Relaxed structures from a DFT study of Ta(CH3C(CH2)(CH3)N) adsorbed on Si-terminated TaSi2(10-12) precovered with 15.7 Si per nm²

They can include metastable forms and reference structures, such as a clean host or a free molecule. Learned potentials proposed many of the starting structures, and made any amorphous part.

A slab (C4H8NSi84Ta28), relaxed in rev-vdW-DF2 with the first 45 atoms held:
125
Lattice="14.3049 0 0 -4.6427 10.6756 0 0 0 27.5" pbc="T T F"
Si 10.787 1.638 6
Si 6.519 2.264 6.038
Si -0.298 5.197 6
Si 9.74 5.822 6.038
Si 2.923 8.755 6
Si -1.344 9.381 6.038
Si 13.721 0.529 6.488
Si 2.636 4.087 6.488
Si 5.857 7.646 6.488
Ta 8.317 0.564 6.88
Si 4.068 1.101 6.86
Ta 11.538 4.123 6.88
Si 7.289 4.66 6.86
Ta 0.454 7.681 6.88
Si 10.509 8.218 6.86
Ta 0.257 3.004 7.31
Ta 3.478 6.563 7.31
Ta 6.698 10.121 7.31
Ta 1.67 0.107 7.74
Ta 4.891 3.665 7.74
Ta 8.112 7.224 7.74
Si 9.069 3.049 7.759
Si -2.015 6.607 7.759
Si 1.205 10.166 7.759
Si 12.182 1.921 8.132
Si 1.098 5.48 8.132
Si 4.319 9.038 8.132
Si 6.761 2.045 8.581
Si 2.493 2.671 8.62
Si 9.981 5.604 8.581
Si 5.714 6.229 8.62
Si -1.103 9.162 8.581
Si 8.935 9.788 8.62
Si 9.695 0.936 9.069
Si -1.389 4.494 9.069
Si 1.831 8.053 9.069
Si 0.042 1.508 9.442
Si 3.263 5.067 9.442
Si 6.483 8.625 9.442
Ta 4.291 0.971 9.461
Ta 7.512 4.53 9.461
Ta 10.733 8.088 9.461
Ta 10.536 3.411 9.891
Ta -0.548 6.97 9.891
Ta 2.672 10.528 9.891
Ta 11.936 0.527 10.333
Si 5.046 3.456 10.303
Si 8.27 7.047 10.338
Ta 4.071 7.628 10.338
Si -2.827 10.58 10.31
Ta 0.879 4.062 10.364
Si 8.169 2.285 10.707
Si 11.399 5.881 10.66
Si 0.305 9.42 10.655
Si 2.753 2.447 11.163
Si 12.762 3.067 11.199
Si 5.909 5.998 11.189
Si 1.714 6.644 11.192
Si 9.151 9.548 11.189
Si 4.905 10.181 11.234
Si 5.733 1.307 11.596
Si 8.897 4.946 11.644
Si -2.2 8.46 11.662
Ta 0.311 1.404 12.008
Ta 6.749 8.511 12.034
Si 10.396 1.915 12.072
Ta 3.478 4.934 12.141
Si -0.747 5.473 12.081
Si 2.462 9.018 12.056
Ta 6.543 3.774 12.417
Ta 3.247 0.24 12.482
Ta 9.742 7.324 12.549
Ta 11.138 4.476 12.793
Ta 0.063 8.012 12.811
Si 12.135 0.275 12.93
Si 4.467 7.517 12.941
Ta 7.896 0.856 13.01
Si 1.044 3.845 13.009
Si 4.336 2.617 13.161
Si 7.387 6.261 13.207
Si -3.691 9.754 13.183
Si 8.891 3.262 13.463
Si -2.198 6.829 13.559
Si 0.831 10.405 13.589
Si 1.617 6.207 13.731
Si -1.155 3.496 14.038
Si 10.134 0.217 14.225
Si 1.673 1.625 14.211
Si 3.693 9.243 14.454
Si 4.305 5.792 14.625
Si 7.548 8.465 14.585
Si 13.692 0.925 14.679
Si 2.873 3.715 14.787
Si 6.274 2.57 14.859
Si 6.484 4.91 15.014
Si -1.985 9.868 15.072
Si 10.539 3.58 15.212
Si 10.49 5.926 15.216
Si 1.335 8.408 15.194
Si -0.954 7.799 15.419
Si 9.774 9.35 15.39
Ta 3.936 1.402 15.519
Si 8.564 1.867 15.52
Si 6.527 0.077 15.714
Si 8.198 6.424 15.655
Si 2.496 6.527 16.001
Si 5.61 9.114 15.997
Si 12.308 2.235 16.216
Si -0.763 4.31 16.295
Si 10.393 0.735 16.645
Si 1.585 4.478 16.656
Si -2.057 6.254 16.864
N 3.417 1.866 17.197
H 0.777 1.64 17.577
C 2.416 3.82 18.247
H 3.375 4.364 18.309
C 2.707 2.297 18.36
C 1.397 1.497 18.475
H 1.62 0.423 18.563
H 1.804 4.147 19.107
H 0.818 1.816 19.355
H 4.536 2.589 19.512
C 3.584 2.047 19.603
H 3.803 0.974 19.694
H 3.068 2.383 20.515

A slab (Si84Ta27), relaxed in rev-vdW-DF2 with the first 45 atoms held:
111
Lattice="14.3049 0 0 -4.6427 10.6756 0 0 0 27.5" pbc="T T F"
Si 10.787 1.638 6
Si 6.519 2.264 6.038
Si -0.298 5.197 6
Si 9.74 5.822 6.038
Si 2.923 8.755 6
Si -1.344 9.381 6.038
Si 13.721 0.529 6.488
Si 2.636 4.087 6.488
Si 5.857 7.646 6.488
Ta 8.317 0.564 6.88
Si 4.068 1.101 6.86
Ta 11.538 4.123 6.88
Si 7.289 4.66 6.86
Ta 0.454 7.681 6.88
Si 10.509 8.218 6.86
Ta 0.257 3.004 7.31
Ta 3.478 6.563 7.31
Ta 6.698 10.121 7.31
Ta 1.67 0.107 7.74
Ta 4.891 3.665 7.74
Ta 8.112 7.224 7.74
Si 9.069 3.049 7.759
Si -2.015 6.607 7.759
Si 1.205 10.166 7.759
Si 12.182 1.921 8.132
Si 1.098 5.48 8.132
Si 4.319 9.038 8.132
Si 6.761 2.045 8.581
Si 2.493 2.671 8.62
Si 9.981 5.604 8.581
Si 5.714 6.229 8.62
Si -1.103 9.162 8.581
Si 8.935 9.788 8.62
Si 9.695 0.936 9.069
Si -1.389 4.494 9.069
Si 1.831 8.053 9.069
Si 0.042 1.508 9.442
Si 3.263 5.067 9.442
Si 6.483 8.625 9.442
Ta 4.291 0.971 9.461
Ta 7.512 4.53 9.461
Ta 10.733 8.088 9.461
Ta 10.536 3.411 9.891
Ta -0.548 6.97 9.891
Ta 2.672 10.528 9.891
Ta 11.944 0.53 10.335
Si 5.031 3.445 10.319
Ta 0.869 4.074 10.333
Si 8.276 7.035 10.341
Ta 4.077 7.63 10.339
Si -2.831 10.57 10.303
Si 8.167 2.291 10.708
Si 11.398 5.876 10.673
Si 0.318 9.43 10.655
Si 2.748 2.458 11.168
Si 12.771 3.057 11.171
Si 5.905 5.984 11.179
Si 1.729 6.651 11.183
Si 9.142 9.52 11.161
Si 4.912 10.181 11.255
Si 5.726 1.305 11.622
Si -2.192 8.41 11.637
Si 8.894 4.936 11.651
Ta 6.762 8.493 11.999
Ta 0.285 1.396 12.094
Si 10.354 1.928 12.07
Ta 3.491 4.923 12.115
Si -0.732 5.476 12.109
Si 2.467 9.05 12.069
Ta 3.272 0.222 12.425
Ta 6.523 3.755 12.425
Ta 9.738 7.319 12.63
Ta 11.138 4.455 12.794
Ta 0.061 8.041 12.806
Si 12.116 0.229 12.933
Ta 7.918 0.905 13.018
Si 1.065 3.845 12.954
Si 4.487 7.58 12.959
Si -3.645 9.739 13.09
Si 7.357 6.235 13.185
Si 4.263 2.568 13.312
Si 8.883 3.321 13.541
Si 1.587 6.165 13.645
Si -2.148 6.817 13.639
Si 0.861 10.411 13.639
Si -1.156 3.191 13.853
Si 10.172 0.363 14.287
Si 1.874 1.5 14.309
Si 4.374 5.773 14.547
Si 7.583 8.472 14.506
Si 3.758 9.322 14.485
Si 13.836 0.612 14.657
Si 6.178 2.485 14.818
Si 2.773 3.649 14.809
Si -1.902 9.951 14.901
Si 6.522 4.828 15.023
Si 1.484 8.36 15.125
Si 10.858 3.406 15.181
Si 10.548 5.792 15.164
Si 9.995 8.862 15.208
Si 8.263 6.38 15.544
Si -0.814 7.939 15.46
Si 6.735 0.263 15.635
Si 8.817 2.045 15.63
Si 2.473 6.309 15.881
Si -0.415 4.227 16.036
Si 5.715 9.209 15.975
Si 12.708 2.133 16.197
Si -1.848 6.112 16.607
Si 10.625 0.795 16.691
Si 1.848 4.274 16.905
